DFT results

rhombohedral Ge4Si3C (R3m, No. 160), (11-20) facet, 3.7 Å film / r²SCAN / conduction band minimum below the vacuum level 4.30 eV
rhombohedral GeCrTe3 (R-3, No. 148) / PBE+D3(BJ) / calculated band gap 0.00 eV; vs measured: band gap 0.6 eV (indirect, approximate)
rhombohedral BAlP2 (R3m, No. 160), (11-20) facet, 3.5 Å film / GGA-PBEsol / VBM depth below vacuum 5.69 eV
monoclinic Al4ScYN6 (Cm, No. 8), substitutional germanium impurity at the nitrogen site (site 2 of 4), 1 in 18 / GGA-PBEsol / calculated widest DOS gap near the Fermi level EF 1.076 eV / calculated HOMO-LUMO energy gap ΔEHL 0.269 eV
rhombohedral AlSc (R-3m, No. 166), substitutional cadmium impurity at the aluminum site, under +4.5% of biaxial strain in the (111) plane, 1 in 16 / r²SCAN / average DOS within approximately ±0.4 eV of the Fermi level 0.529 states/eV per atom
1T-TiTe2 (P-3m1, No. 164), ultrathin sheet, 1 layer / r²SCAN+D3(BJ) / E_f -0.72 eV/atom
orthorhombic ordered Zr0.2Ti0.8N (Immm, No. 71) / r²SCAN / average DOS within approximately ±0.2 eV of the Fermi level 0.422 states/eV per atom
PbGe3O8 (Immm), Sb substituting for Ge (site 2 of 2), 1 in 6 / GGA-PBEsol / a-axis lattice constant 6.169 Å / b 6.494 Å / c lattice constant 6.668 Å / mean dopant–neighbour distance over the 6 closest atoms 2.015 Å / relative change in volume per atom 5.228 %
ferroelectric NaNO2, (0 1 0) facet, 5.4 Å film / r²SCAN / VBM depth below vacuum 6.71 eV
In6Se3Te2S, ultrathin sheet / WC (remark: doubtful) / conduction band minimum below the vacuum level 3.95 eV
LaY3N4 (Pm-3m) / LDA (remark: doubtful: it includes the strain energy of another functional's geometry) / ΔE_mix vs. Fm-3m LaN and Fm-3m YN 76.22 meV per atom
tetragonal NbTaN (P4/nmm, No. 129) / GGA-PBEsol / a-axis lattice constant 3.120 Å / c lattice constant 7.908 Å / ρ 12.42 g/cc / mean distance to the closest neighbouring atom 2.199 Å / shortest nearest-neighbor distance 2.196 Å
Heusler MnCo2Si (Fm-3m, No. 225), (1 1 0) facet, 5.9 Å film / SevenNet-l3i5 (machine-learned potential) / surface formation energy 1.77 J/m2
trigonal ordered Cd0.75Zn0.25S0.75Se0.25 (P3m1, No. 156), neutral sulfur vacancy (site 2 of 3), 32-atom cell, from the pure elements / GGA-PBE / E_f 2.58 eV
RuTe2, thin (010)-oriented layer, about 13 Å thick, with S for the outermost Te / rev-vdW-DF2 / calculated minimum direct band gap 0.447 eV
Au3In (Pmmn), (100) surface, 7.1 Å film / GGA-PBEsol / mean distance to the closest neighbouring atom 2.907 Å / vertical distance between the film's topmost and bottommost nuclei 5.051 Å / shortest nearest-neighbor distance 2.871 Å
hexagonal Mo2WC3 (P-6m2, No. 187), (11-20) facet, 7.2 Å film / PET-OMat-S (machine-learned potential) / surface formation energy 3.54 J/m2
trigonal Sn3Si5Ge4 (P31m, No. 157) / GFN1-xTB (tight binding) / Voigt–Reuss–Hill shear modulus 25.67 GPa / aggregate Young's modulus Y (VRH) 68.39 GPa / maximum zone-centre vibrational frequency of the computational cell 368.9 cm⁻¹ / ΔE_mix vs. P3m1 SnGe3 and P3m1 SnSi3 -27.72 meV per atom / Hill-averaged Poisson ratio 0.332 / empirically estimated Vickers hardness 3.876 GPa
anatase-type ZrO2 (I41/amd), (110) surface, 5.7 Å film / GGA-PBEsol / surface formation energy 1.44 J/m2; vs measured: ZrO2 (monoclinic, P21/c): mean surface energy 2.9 J/m² (surface enthalpy, hydrated surface, averaged over facets, calorimetry on nanoparticles)
tetragonal SnInAg6 (P4/mmm, No. 123), substitutional mercury impurity at the indium site, 1 in 4 / GGA-PBEsol / energy of substitution 0.25 eV
In2GaAs2Sb (Imm2), (100) surface, 6.5 Å film / HSE03 / conduction band minimum below the vacuum level 4.37 eV
tetragonal Al6MoNb (P4/mmm, No. 123), substitutional germanium impurity at the aluminum site (next to 8 Al and 4 Mo), 1 in 24 / GGA-PBE / energy of substitution 0.92 eV
Sr2CuO4 (I4/mmm), Ni substituting for Cu, 1 in 5 / LDA / a-axis lattice constant 3.786 Å / c lattice constant 12.07 Å / mean dopant–neighbour distance over the 6 closest atoms 1.868 Å / relative change in volume per atom -0.411 %
Na2Zn (I4/mcm), (101) surface, 11.2 Å film / PBE+D3(BJ) (remark: doubtful: it includes the strain energy of another functional's geometry) / surface formation energy 0.42 J/m2